When Si: silicon with 2 N and 1 H added, in charge state +1, structure 0f6416 is calculated with PBEsol, the relative energy (starting structure = 0) is -0.96 eV.
When HfO2: the (−111) surface of monoclinic HfO2 with 3 O and 2 H added, structure 25f415 is calculated with PBEsol, the relative energy (starting structure = 0) is -0.54 eV.